Relaxed structures from a DFT study of K on In's site in InAl3P4 (P-43m)

They can include metastable forms and reference structures, such as a clean host or a free molecule. Learned potentials proposed many of the starting structures, and made any amorphous part.

A periodic cell (Al36In11KP48, charge -2), relaxed in r2SCAN:
96
Lattice="5.5794 11.1589 5.5794 5.5794 5.5794 -11.1589 -5.5794 11.1589 -5.5794" pbc="T T T"
P 1.455 15.266 -12.623
Al 2.783 13.934 -11.166
In -0.01 16.724 -11.178
Al 2.793 19.526 -11.162
P 4.12 9.682 -9.706
P 1.46 12.599 -9.704
P -1.457 15.261 -9.707
P 4.129 15.26 -9.713
P 1.455 18.177 -9.714
P 4.124 20.862 -9.703
Al 5.613 8.381 -8.35
Al 2.79 11.134 -8.377
Al -0.004 13.92 -8.373
Al 5.583 13.927 -8.369
Al 2.796 16.717 -8.385
Al -0.001 19.508 -8.374
Al 5.587 19.52 -8.38
Al 2.778 22.302 -8.358
Al 5.538 25.083 -8.359
P 4.114 7.024 -7.056
P 1.465 15.254 -7.057
P 4.129 18.175 -7.053
P 1.454 9.682 -7.038
P 7.021 9.736 -6.99
P -1.475 12.604 -7.047
P 4.11 12.601 -7.04
P 7.035 15.259 -7.041
P 1.446 20.839 -7.029
P 7.01 20.88 -7.042
P 4.108 23.742 -7.01
Al 2.788 8.339 -5.586
In -0.019 11.144 -5.592
Al 2.786 13.929 -5.579
In 0.034 16.735 -5.611
In 5.6 16.732 -5.581
Al 2.809 19.512 -5.585
Al 8.357 19.525 -5.62
In 5.579 22.314 -5.591
Al 2.774 25.079 -5.574
In 5.549 11.157 -5.548
Al 8.351 13.92 -5.544
Al -2.77 13.958 -5.546
P 1.476 18.161 -4.162
P 4.166 20.843 -4.156
P 1.456 7.021 -4.121
P -1.463 9.688 -4.127
P 4.104 9.676 -4.118
P 1.446 12.595 -4.124
P 6.999 12.581 -4.105
P -1.41 15.316 -4.14
P 4.134 15.262 -4.136
P 7.06 18.177 -4.119
P 9.561 15.12 -3.992
P -3.932 12.803 -3.931
Al 2.783 5.555 -2.792
Al -0.008 8.354 -2.798
Al 2.779 11.138 -2.784
Al -2.78 11.176 -2.781
Al -0.003 13.947 -2.789
Al 5.576 13.932 -2.773
Al -2.78 16.723 -2.781
Al 2.802 16.723 -2.804
Al 8.358 16.667 -2.78
Al 0.036 19.499 -2.81
Al 5.586 19.5 -2.807
Al 2.801 22.246 -2.802
P 1.593 20.696 -1.602
P 1.457 4.101 -1.461
P -1.465 7.02 -1.464
P 4.119 7.019 -1.469
P 1.446 9.681 -1.454
P 4.11 12.596 -1.45
P 1.456 15.283 -1.458
P -1.461 18.197 -1.463
P 4.151 18.162 -1.475
P -1.437 12.605 -1.438
P 7.005 15.263 -1.416
K 0.021 0.05 0.013
In -0.006 5.553 -0.009
Al 2.791 8.35 0
In -0.001 11.153 -0.002
In 5.581 11.151 0.017
Al 2.78 13.941 0.005
In 5.572 16.736 -0.003
In 0 16.751 -0.001
Al 2.802 19.502 -0.043
P 1.438 12.594 1.435
P 4.12 15.301 1.426
P 1.455 7.009 1.451
P 4.12 9.68 1.452
P 7.042 12.598 1.479
P 1.459 18.2 1.458
Al 2.782 11.167 2.78
Al 5.541 13.947 2.776
Al 2.778 16.722 2.775
P 3.949 12.77 3.946

A periodic cell (Al36In11KP48, atomic moments summing to 1 μB), relaxed in r2SCAN:
96
Lattice="5.5794 11.1589 5.5794 5.5794 5.5794 -11.1589 -5.5794 11.1589 -5.5794" pbc="T T T"
P 1.795 18.481 -14.93
Al 2.864 16.658 -13.867
Al 2.803 22.333 -13.929
P 1.44 15.258 -12.597
P 4.151 18.204 -12.582
In -0.028 11.189 -11.16
In 5.577 11.162 -11.153
Al 2.786 13.93 -11.152
In -0.001 16.736 -11.151
In 5.582 16.706 -11.155
Al 2.793 19.528 -11.133
P 4.133 9.681 -9.704
P 1.466 12.595 -9.693
P 7.037 12.604 -9.697
P -1.449 15.254 -9.705
P 4.126 15.262 -9.7
P 1.463 18.182 -9.693
P 4.13 20.868 -9.7
P 7.035 23.788 -9.697
Al 2.783 11.133 -8.354
Al 0.004 13.924 -8.364
Al 5.578 13.93 -8.358
Al 2.792 16.716 -8.366
Al 8.3 16.651 -8.436
Al 0 19.514 -8.366
Al 5.567 19.523 -8.369
Al 2.783 22.308 -8.357
Al 8.355 22.33 -8.379
Al 5.534 25.128 -8.401
Al 5.558 8.417 -8.268
P 9.362 18.477 -7.369
P 4.105 7.015 -7.033
P 1.452 9.683 -7.02
P 7.042 9.742 -6.984
P -1.467 12.593 -7.042
P 4.117 12.598 -7.036
P 1.456 15.262 -7.035
P 7.028 15.252 -7.014
P 4.118 18.185 -7.043
P 1.448 20.849 -7.029
P 7.002 20.893 -7.043
P 4.11 23.778 -7.041
In 0.008 5.606 -5.61
Al 2.785 8.348 -5.564
In 0.003 11.159 -5.572
Al 2.792 13.936 -5.576
Al -2.694 14.001 -5.585
In 5.579 16.735 -5.582
In 0.045 16.764 -5.595
Al 2.799 19.523 -5.578
Al 2.781 25.088 -5.579
In 5.57 11.191 -5.529
Al 8.408 13.963 -5.526
Al 8.279 19.573 -5.55
P 1.461 7.013 -4.102
P -1.447 9.681 -4.137
P 4.124 9.686 -4.12
P 1.465 12.605 -4.114
P 7.039 12.618 -4.098
P -1.404 15.326 -4.109
P 4.132 15.269 -4.128
P 9.703 15.28 -4.119
P 1.478 18.188 -4.127
P 7.044 18.164 -4.104
P 4.155 20.848 -4.144
Al 2.8 5.547 -2.79
Al 0.001 8.355 -2.791
Al 2.788 11.135 -2.785
Al 0.022 13.946 -2.782
Al 5.581 13.943 -2.775
Al 2.799 16.726 -2.795
Al 8.392 16.657 -2.803
Al 0.052 19.531 -2.759
Al 5.58 19.511 -2.79
Al 2.783 22.229 -2.774
P -1.458 7.026 -1.457
P 4.116 7.019 -1.462
P 4.112 12.603 -1.461
P -1.454 18.21 -1.453
P 4.121 18.189 -1.468
P 1.477 20.829 -1.472
P 1.447 4.098 -1.439
P 1.458 9.678 -1.449
P 1.457 15.285 -1.448
P 7.022 15.272 -1.433
K 0.031 0.543 -0.024
Al 2.8 8.351 0.006
In 5.577 11.158 0
Al 2.79 13.944 -0.012
In 0.003 16.758 0.003
Al 2.761 19.535 -0.04
P 1.435 12.615 1.434
P 4.114 15.319 1.421
P 4.147 9.675 1.451
P 7.05 12.585 1.471
Al 5.6 13.997 2.7

A periodic cell (Al36In11KP48, charge +2, atomic moments summing to 2 μB), relaxed in r2SCAN:
96
Lattice="5.5794 11.1589 5.5794 5.5794 5.5794 -11.1589 -5.5794 11.1589 -5.5794" pbc="T T T"
Al 0.04 13.887 -13.889
P 1.451 15.278 -12.591
K 5.578 5.607 -11.158
Al 2.731 8.422 -11.121
In 0.012 11.179 -11.144
Al 2.799 13.938 -11.148
Al -2.785 13.951 -11.145
In 0.002 16.748 -11.137
Al 2.785 19.522 -11.143
P 4.129 9.709 -9.706
P 1.468 12.617 -9.69
P -1.451 15.28 -9.707
P 4.124 15.275 -9.702
P 1.461 18.195 -9.69
P 4.12 20.862 -9.703
P 7.034 23.752 -9.702
Al 0.012 8.372 -8.364
Al -2.732 11.183 -8.424
Al 2.785 11.152 -8.361
Al 5.569 13.936 -8.374
Al 0.007 13.953 -8.377
Al 2.791 16.728 -8.373
Al 5.562 19.523 -8.373
Al 2.781 22.296 -8.369
Al 2.734 5.603 -8.311
Al 5.544 8.421 -8.305
P 4.116 7.031 -7.023
P 1.453 9.701 -7.031
P 7.038 9.725 -7.002
P -1.444 12.611 -7.042
P 4.109 12.617 -7.045
P 1.463 15.271 -7.044
P 7.011 15.281 -7.03
P 4.113 18.195 -7.047
P 1.451 20.854 -7.035
P 7.012 20.876 -7.047
P 4.097 23.755 -7.02
In 0.013 5.599 -5.567
Al 2.782 8.373 -5.572
In 0.021 11.167 -5.577
In 5.537 11.164 -5.569
Al 2.788 13.946 -5.581
Al 8.306 13.886 -5.619
Al -2.724 14.002 -5.614
In 0.012 16.745 -5.622
In 5.551 16.743 -5.582
Al 2.789 19.524 -5.595
Al -2.733 8.309 -5.538
P 1.47 7.036 -4.112
P -1.433 9.698 -4.128
P 4.116 9.691 -4.117
P 1.469 12.616 -4.12
P 7.012 12.595 -4.105
P -1.422 15.306 -4.12
P 4.124 15.275 -4.128
P 1.474 18.174 -4.143
P 7.025 18.183 -4.124
P 4.145 20.844 -4.147
P -3.881 12.845 -3.882
P 9.48 15.047 -3.902
Al -0.041 19.466 -2.851
Al 0.038 2.842 -2.847
Al -2.78 5.577 -2.78
Al 2.799 5.573 -2.794
Al 0.012 8.358 -2.781
Al 5.578 8.366 -2.791
Al 2.785 11.147 -2.79
Al 0.016 13.943 -2.794
Al 5.561 13.945 -2.788
Al 2.791 16.717 -2.796
Al -2.729 11.107 -2.729
P 1.676 20.628 -1.677
P 1.455 4.129 -1.452
P -1.458 7.038 -1.459
P 4.115 7.039 -1.47
P 1.458 9.695 -1.455
P 4.11 12.614 -1.466
P 1.455 15.283 -1.458
P -1.462 18.178 -1.46
P 4.138 18.177 -1.479
P -1.441 12.63 -1.441
P 7.011 15.264 -1.433
In 0.002 5.594 0.001
Al 2.785 8.356 -0.009
In -0.002 11.133 -0.003
In 5.576 11.163 -0.028
Al 2.785 13.943 -0.015
In -0.005 16.719 -0.003
P 4.128 9.703 1.432
P 1.437 12.625 1.438
P 7.033 12.602 1.446
P 4.112 15.295 1.434
P 1.459 7.037 1.459
Al 2.728 11.107 2.729
Al 2.779 5.572 2.78
P 3.881 12.844 3.882

A periodic cell (Al36In11KP48, charge -1, atomic moments summing to 0.5 μB), relaxed in r2SCAN:
96
Lattice="5.5794 11.1589 5.5794 5.5794 5.5794 -11.1589 -5.5794 11.1589 -5.5794" pbc="T T T"
P 1.726 18.519 -14.955
Al 2.817 16.748 -13.877
P 1.432 15.269 -12.622
P 4.164 18.198 -12.572
P 4.096 23.774 -12.615
In 5.565 11.155 -11.165
Al 2.778 13.942 -11.171
In -0.012 16.742 -11.172
Al 2.784 19.534 -11.155
P 4.102 9.701 -9.719
P 1.448 12.612 -9.71
P -1.464 15.274 -9.716
P 4.122 15.267 -9.717
P 1.453 18.186 -9.707
P 4.123 20.864 -9.706
P 7.016 23.777 -9.702
Al 2.778 11.149 -8.382
Al 8.358 11.152 -8.362
Al -0.025 13.924 -8.383
Al 5.578 13.94 -8.369
Al 2.791 16.721 -8.387
Al 5.586 19.521 -8.383
Al 2.78 22.309 -8.366
Al 5.502 25.125 -8.4
Al 5.534 8.424 -8.312
Al 8.389 16.758 -8.333
P 1.452 15.251 -7.072
P 4.122 18.181 -7.06
P 7.044 20.85 -7.054
P 4.09 7.024 -7.044
P 1.443 9.697 -7.042
P 7.012 9.743 -6.985
P -1.499 12.604 -7.037
P 4.108 12.608 -7.046
P 7.03 15.267 -7.041
P 9.689 18.185 -7.046
P 1.445 20.845 -7.043
P 4.114 23.757 -7.031
Al 2.772 8.355 -5.583
K -5.015 11.149 -5.577
In -0.015 11.159 -5.589
Al 2.779 13.936 -5.591
Al -2.766 14.016 -5.568
In 0.024 16.736 -5.637
In 5.585 16.732 -5.591
Al 2.802 19.518 -5.601
Al 8.391 19.485 -5.627
In 5.611 22.319 -5.628
In 5.556 11.189 -5.543
Al 8.372 13.971 -5.538
P 1.471 18.157 -4.175
P 4.181 20.85 -4.184
P 1.442 7.033 -4.118
P -1.49 9.711 -4.138
P 4.105 9.691 -4.129
P 1.445 12.61 -4.125
P 7.023 12.612 -4.104
P -1.41 15.331 -4.133
P 4.123 15.261 -4.142
P 9.68 15.272 -4.133
P 7.048 18.178 -4.136
Al -0.044 19.454 -2.865
Al 2.827 22.289 -2.875
Al 2.774 5.562 -2.799
Al -0.026 8.367 -2.804
Al 5.568 8.359 -2.801
Al 2.773 11.142 -2.792
Al 5.573 13.941 -2.78
Al 0.002 13.954 -2.788
Al 2.796 16.716 -2.81
Al 8.378 16.679 -2.826
Al 5.595 19.504 -2.816
P 1.715 20.533 -1.783
P 1.432 4.116 -1.468
P -1.474 7.029 -1.474
P 4.108 7.028 -1.475
P 1.436 9.688 -1.464
P 4.104 12.602 -1.463
P 1.459 15.282 -1.458
P 7.031 15.264 -1.45
P 4.165 18.146 -1.479
Al 2.778 8.359 -0.009
In 5.572 11.147 -0.006
In 0.025 11.151 0.026
Al 2.785 13.941 0.004
Al 8.356 13.926 -0.004
In -0.008 16.744 -0.014
In 5.599 16.711 -0.001
Al 2.825 19.447 -0.018
P 4.102 9.697 1.44
P 4.124 15.287 1.437
P 1.45 7.024 1.45
P 1.466 12.603 1.46
P 7.017 12.608 1.458
Al 5.511 13.914 2.809
Al 2.778 16.724 2.767

A periodic cell (Al36In11KP48, charge +1, atomic moments summing to 0.5 μB), relaxed in r2SCAN:
96
Lattice="5.5794 11.1589 5.5794 5.5794 5.5794 -11.1589 -5.5794 11.1589 -5.5794" pbc="T T T"
P 1.721 18.447 -14.985
Al 2.847 16.673 -13.877
Al 2.787 22.312 -13.942
P 1.445 15.255 -12.613
P 4.107 23.762 -12.604
In 0.014 11.199 -11.196
Al 2.786 13.934 -11.158
In 0.009 16.736 -11.164
Al 2.722 8.405 -11.109
Al 2.792 19.518 -11.141
P 4.133 9.7 -9.707
P 1.47 12.598 -9.694
P 7.037 12.603 -9.698
P -1.453 15.268 -9.712
P 4.129 15.258 -9.708
P 1.462 18.18 -9.697
P 4.129 20.86 -9.705
P 7.029 23.76 -9.689
Al 2.789 11.138 -8.361
Al 0.003 13.935 -8.385
Al 5.579 13.931 -8.362
Al 2.795 16.713 -8.38
Al 8.3 16.664 -8.416
Al 0.006 19.52 -8.376
Al 5.569 19.513 -8.379
Al 2.787 22.312 -8.373
Al 5.537 25.142 -8.419
Al 5.535 8.411 -8.287
P 9.418 18.436 -7.295
P 1.465 15.25 -7.051
P 4.12 18.177 -7.052
P 7.025 20.862 -7.054
P 4.121 23.777 -7.059
P 4.107 7.011 -7.034
P 1.456 9.685 -7.031
P 7.04 9.722 -6.999
P -1.462 12.595 -7.04
P 4.116 12.6 -7.044
P 7.031 15.25 -7.017
P 1.459 20.852 -7.038
K -5.225 11.464 -5.912
In 0.058 5.577 -5.611
Al 2.797 8.354 -5.578
In 0.02 11.15 -5.583
In 5.575 11.185 -5.551
Al 2.799 13.933 -5.582
Al -2.712 14.005 -5.587
In 0.026 16.735 -5.631
In 5.579 16.733 -5.587
Al 2.798 19.514 -5.604
Al 2.8 25.094 -5.593
Al -2.729 8.274 -5.538
Al 8.416 13.981 -5.529
P 9.78 15.344 -4.198
P 1.483 18.159 -4.153
P 4.18 20.837 -4.181
P 1.473 7.024 -4.117
P -1.435 9.686 -4.131
P 4.13 9.69 -4.129
P 1.469 12.601 -4.124
P 7.05 12.62 -4.121
P -1.406 15.311 -4.115
P 4.137 15.264 -4.134
P 7.042 18.16 -4.111
Al 2.871 22.301 -2.874
Al 2.799 5.556 -2.795
Al 0.012 8.345 -2.786
Al 2.797 11.138 -2.793
Al 0.025 13.935 -2.79
Al 5.592 13.937 -2.792
Al 2.803 16.702 -2.799
Al 8.424 16.677 -2.836
Al -0.044 19.433 -2.847
Al 5.604 19.51 -2.799
P 1.726 20.545 -1.727
P -1.462 7.028 -1.463
P 4.12 7.028 -1.473
P 1.462 9.687 -1.46
P 4.123 12.607 -1.468
P 1.46 15.276 -1.454
P 7.057 15.265 -1.472
P 4.156 18.159 -1.482
P 1.45 4.101 -1.449
P -1.431 12.621 -1.439
In 0 5.587 -0.003
Al 2.785 8.343 -0.009
In 0.003 11.126 -0.001
In 5.577 11.149 -0.019
Al 2.794 13.933 -0.017
In 0.003 16.732 -0.003
P 4.129 9.684 1.438
P 1.446 12.61 1.434
P 4.126 15.309 1.407
P 7.041 12.591 1.455
Al 5.596 14.001 2.711
Al 2.794 16.732 2.784

A periodic cell (Al36In11KP48, charge +3, atomic moments summing to 0.5 μB), relaxed in r2SCAN:
96
Lattice="5.5794 11.1589 5.5794 5.5794 5.5794 -11.1589 -5.5794 11.1589 -5.5794" pbc="T T T"
Al 0.414 13.951 -13.909
Al 2.797 22.26 -13.933
P 4.126 23.739 -12.585
P 1.599 15.356 -12.505
In 5.528 16.605 -11.206
In -0.006 11.314 -11.093
Al 2.898 13.983 -11.087
In -0.009 16.744 -11.128
Al 2.766 19.51 -11.138
In 5.593 22.313 -11.131
P 4.095 9.626 -9.789
P 7.042 12.554 -9.676
P 1.482 12.703 -9.674
P -1.474 15.265 -9.721
P 1.46 18.18 -9.674
P 4.113 20.859 -9.708
P 4.213 15.295 -9.562
P 7.399 18.407 -9.283
Al 5.558 8.297 -8.42
Al 2.772 11.097 -8.417
Al 8.308 16.337 -8.402
Al 2.684 22.259 -8.426
Al -2.843 11.18 -8.31
Al 5.617 13.842 -8.292
Al -0.013 13.991 -8.335
Al 2.787 16.756 -8.317
Al 5.52 19.604 -8.275
Al 2.675 5.5 -8.172
P 9.038 18.462 -7.683
P 3.881 24.137 -7.405
P 7.011 9.635 -7.062
P 1.455 9.684 -7.056
P 4.065 12.559 -7.067
P 4.109 6.995 -7.041
P -1.445 12.62 -7.047
P 1.451 15.303 -7.008
P 4.124 18.204 -6.989
P 1.429 20.838 -7.013
P 6.909 21.064 -7.046
P 7.041 15.139 -6.865
Al 8.172 19.625 -5.655
In -0.088 5.788 -5.595
Al 2.773 8.347 -5.582
Al -2.77 8.483 -5.628
In 5.469 11.043 -5.644
In 0.015 11.166 -5.601
Al -2.794 13.912 -5.595
Al 2.768 13.926 -5.59
In 5.552 16.713 -5.552
Al 2.764 19.533 -5.554
Al 8.307 13.675 -5.453
In -0.007 16.748 -5.545
K 10.236 16.778 -5.424
P 4.08 20.958 -4.165
P 1.467 7.046 -4.097
P 4.085 9.648 -4.108
P -1.404 9.712 -4.115
P 6.839 12.474 -4.112
P -4.049 12.576 -4.103
P 1.461 12.602 -4.125
P -1.456 15.254 -4.123
P 4.086 15.262 -4.129
P 7.084 18.129 -4.139
P 1.452 18.202 -4.081
P 9.455 14.618 -3.444
Al 5.602 19.568 -2.862
Al 2.745 5.514 -2.795
Al -2.737 5.641 -2.772
Al 5.557 8.335 -2.781
Al 0.027 8.382 -2.771
Al -2.691 11.176 -2.773
Al 2.783 11.15 -2.802
Al 5.48 13.919 -2.772
Al 0.04 13.96 -2.799
Al 2.786 16.735 -2.787
Al 0.046 19.539 -2.695
P 4.08 18.308 -1.558
P 1.388 4.045 -1.465
P 4.103 6.963 -1.481
P -1.417 7.067 -1.417
P 1.52 9.685 -1.414
P 4.068 12.59 -1.421
P -1.377 12.66 -1.393
P 1.464 15.284 -1.43
P 6.817 15.309 -1.368
P 1.39 20.98 -1.357
In 0.007 5.548 -0.002
Al 2.801 8.255 0
In 5.55 11.146 0.002
Al 2.854 14.025 0.007
Al 8.246 14.036 0.015
P 4.174 9.565 1.414
P 7.009 12.596 1.44
P 4.136 15.425 1.405
P 1.583 18.178 1.38
Al 5.525 14.002 2.636

A periodic cell (Al36In11KP48, charge -2), relaxed in r2SCAN:
96
Lattice="5.5794 11.1589 5.5794 5.5794 5.5794 -11.1589 -5.5794 11.1589 -5.5794" pbc="T T T"
P 4.114 12.601 -12.621
P 1.456 15.266 -12.621
Al 2.784 13.935 -11.162
In -0.005 16.727 -11.176
Al 2.793 19.53 -11.16
K 5.624 5.747 -11.108
P 4.122 9.681 -9.707
P 1.459 12.603 -9.698
P -1.456 15.265 -9.707
P 4.131 15.262 -9.711
P 1.458 18.18 -9.709
P 4.123 20.865 -9.701
Al 2.792 11.135 -8.376
Al -0.004 13.925 -8.369
Al 5.582 13.928 -8.367
Al 2.797 16.718 -8.382
Al 0 19.512 -8.373
Al 5.587 19.523 -8.378
Al 2.778 22.307 -8.356
Al 5.537 25.092 -8.367
Al 5.612 8.391 -8.336
P 4.115 7.023 -7.055
P 1.465 15.261 -7.052
P 4.128 18.178 -7.051
P 1.454 9.687 -7.035
P 7.02 9.747 -6.981
P -1.473 12.605 -7.045
P 4.11 12.602 -7.037
P 7.034 15.26 -7.04
P 1.448 20.843 -7.028
P 7.005 20.888 -7.039
P 4.105 23.754 -7.013
Al 2.791 8.345 -5.585
In -0.017 11.149 -5.586
Al 2.786 13.933 -5.577
In 5.598 16.733 -5.582
In 0.042 16.75 -5.604
Al 2.812 19.518 -5.582
Al 8.35 19.53 -5.621
In 5.573 22.326 -5.589
In 5.554 11.171 -5.539
Al 8.359 13.93 -5.544
Al -2.757 13.969 -5.546
P 1.481 18.177 -4.152
P 4.162 20.852 -4.151
P 1.461 7.025 -4.12
P -1.461 9.687 -4.125
P 4.106 9.682 -4.117
P 1.45 12.599 -4.121
P 7.006 12.595 -4.099
P -1.403 15.327 -4.14
P 4.133 15.267 -4.133
P 7.058 18.178 -4.12
P 9.592 15.148 -4.023
P -3.874 12.855 -3.873
Al 2.784 5.556 -2.789
Al -0.006 8.354 -2.796
Al 2.779 11.14 -2.78
Al -2.767 11.17 -2.768
Al -0.003 13.949 -2.788
Al 5.577 13.939 -2.769
Al -2.778 16.725 -2.777
Al 2.802 16.728 -2.802
Al 8.365 16.664 -2.789
Al 0.037 19.512 -2.798
Al 5.587 19.506 -2.808
Al 2.791 22.245 -2.792
P 1.555 20.732 -1.563
P 1.456 4.102 -1.458
P 4.121 7.021 -1.468
P 1.446 9.682 -1.452
P 1.457 15.285 -1.458
P -1.46 18.2 -1.46
P 4.145 18.176 -1.476
P -1.43 12.608 -1.429
P 4.111 12.6 -1.449
P 7.006 15.273 -1.417
In -0.004 5.558 -0.005
Al 2.793 8.351 0.001
In 0.005 11.157 0.004
In 5.58 11.153 0.018
Al 2.781 13.945 0.006
Al 8.351 13.926 0.006
In 5.57 16.749 -0.006
In 0 16.751 -0.001
Al 2.792 19.513 -0.043
P 1.44 12.599 1.439
P 4.121 15.31 1.424
P 1.458 7.013 1.454
P 4.12 9.682 1.453
P 7.041 12.6 1.479
P 1.456 18.202 1.456
Al 2.78 11.164 2.78
Al 5.54 13.953 2.77
Al 2.776 16.727 2.774
P 3.932 12.786 3.93

A periodic cell (Al18In5KP24, atomic moments summing to 1 μB), relaxed in r2SCAN with forces of up to 0.10 eV/Å left:
48
Lattice="-5.5794 -5.5794 5.5794 -5.5794 5.5794 5.5794 -5.5794 0 -11.1589" pbc="T T T"
Al -8.33 -0.085 -8.405
P -9.566 3.935 -7.166
P -9.695 -1.493 -7.03
P -7.028 1.391 -7.031
Al -8.291 -2.755 -5.574
In -11.126 -0.01 -5.603
In -5.545 -0.028 -5.616
Al -8.365 2.731 -5.582
P -12.571 -1.478 -4.165
P -6.988 -1.433 -4.103
P -9.708 1.433 -4.114
P -12.577 4.116 -4.145
P -9.426 -3.894 -3.819
Al -13.92 -0.068 -2.797
Al -2.848 -0.08 -2.846
Al -8.377 -0.008 -2.789
Al -11.202 2.783 -2.817
Al -5.592 2.773 -2.792
Al -11.194 -2.772 -2.719
P -7.035 1.437 -1.462
P -9.695 4.062 -1.452
P -7.017 -4.135 -1.418
P -4.107 -1.51 -1.444
P -9.703 -1.442 -1.422
P -12.621 1.419 -1.449
In -5.557 -0.014 -0.053
Al -8.371 -2.796 0.008
In -11.17 -0.003 0.023
Al -8.363 2.753 0.009
P -9.724 -4.134 1.434
P -12.616 -1.489 1.445
P -7.041 -1.422 1.423
P -4.126 1.385 1.443
P -9.705 1.435 1.465
P -7.021 4.083 1.456
Al -5.561 -2.744 2.719
Al -8.371 -0.005 2.806
Al -5.569 2.728 2.789
Al -11.149 2.765 2.802
Al -13.895 -0.077 2.857
P -7.355 -3.86 3.825
P -9.743 -1.442 4.122
P -7.036 1.428 4.136
K -5.407 -5.18 5.367
Al -8.448 -2.76 5.621
In -11.159 -0.005 5.619
Al -8.32 2.782 5.638
P -9.689 1.419 7.059

A periodic cell (Al36In11KP48, atomic moments summing to 1 μB), relaxed in r2SCAN:
96
Lattice="5.5794 11.1589 5.5794 5.5794 5.5794 -11.1589 -5.5794 11.1589 -5.5794" pbc="T T T"
P 1.789 18.475 -14.932
Al 2.862 16.648 -13.871
P 1.442 15.244 -12.604
Al 2.784 13.92 -11.154
In 0.002 16.726 -11.157
Al 2.794 19.519 -11.136
P 4.134 9.676 -9.713
P 1.463 12.585 -9.698
P -1.45 15.254 -9.708
P 4.127 15.254 -9.707
P 1.46 18.175 -9.696
P 4.13 20.864 -9.709
Al 2.784 11.124 -8.363
Al 0 13.916 -8.373
Al 5.579 13.922 -8.364
Al 2.795 16.708 -8.375
Al 0.001 19.512 -8.368
Al 5.567 19.516 -8.383
Al 2.785 22.305 -8.366
Al 5.536 25.122 -8.416
Al 5.549 8.41 -8.272
P 9.353 18.481 -7.38
P 4.122 18.178 -7.053
P 7.007 20.884 -7.059
P 4.103 7.002 -7.035
P 1.449 9.678 -7.031
P 7.043 9.73 -6.99
P -1.468 12.582 -7.049
P 4.116 12.59 -7.043
P 1.46 15.248 -7.048
P 7.029 15.248 -7.027
P 1.452 20.847 -7.036
P 4.118 23.768 -7.048
Al 2.785 8.343 -5.574
In -0.004 11.15 -5.575
Al 2.795 13.928 -5.581
Al -2.697 13.994 -5.594
In 0.043 16.745 -5.607
In 5.581 16.731 -5.59
Al 2.801 19.516 -5.588
Al 8.279 19.567 -5.552
In 5.565 22.337 -5.596
Al 2.788 25.08 -5.584
In 5.567 11.175 -5.542
Al 8.413 13.965 -5.538
P 4.158 20.848 -4.159
P 1.462 7.005 -4.117
P -1.448 9.666 -4.136
P 4.12 9.679 -4.125
P 1.462 12.598 -4.121
P 7.044 12.611 -4.118
P -1.406 15.316 -4.116
P 4.134 15.263 -4.135
P 9.726 15.295 -4.148
P 1.475 18.177 -4.141
P 7.043 18.158 -4.112
Al 2.796 5.543 -2.796
Al 0.005 8.341 -2.796
Al 2.791 11.133 -2.79
Al 0.022 13.94 -2.787
Al 5.587 13.934 -2.79
Al 8.395 16.649 -2.816
Al -2.777 16.742 -2.776
Al 2.804 16.724 -2.807
Al 0.051 19.519 -2.773
Al 5.579 19.506 -2.802
Al 2.784 22.218 -2.786
P -1.461 7.019 -1.463
P 4.12 7.008 -1.469
P 1.461 9.672 -1.46
P 4.119 12.599 -1.469
P 1.458 15.287 -1.462
P -1.454 18.202 -1.462
P 4.129 18.18 -1.473
P 1.481 20.813 -1.484
P 1.446 4.091 -1.446
P -1.432 12.615 -1.432
P 7.031 15.26 -1.444
K 0.064 0.552 -0.074
In -0.002 5.575 -0.003
Al 2.798 8.339 -0.003
In 0.002 11.117 -0.007
In 5.575 11.15 -0.004
Al 2.789 13.94 -0.027
In 0.003 16.753 -0.006
In 5.597 16.751 -0.04
Al 2.768 19.523 -0.048
P 4.141 9.665 1.442
P 1.435 12.61 1.419
P 4.116 15.314 1.402
P 1.459 7.015 1.457
P 7.051 12.578 1.462
P 1.459 18.2 1.452
Al 2.717 11.069 2.71
Al 5.599 13.996 2.688
Al 2.782 16.741 2.768
